First-principles data

H adatom on Ir(211) precovered with 9.1 NH per nm², in-plane cell area 1.09 nm² by rev-vdW-DF2 (remark: the layer rearranges into a higher form than its reference, and a lower one may exist) -> minimum bond length from adsorbed-species hydrogen to surface iridium 1.77 Å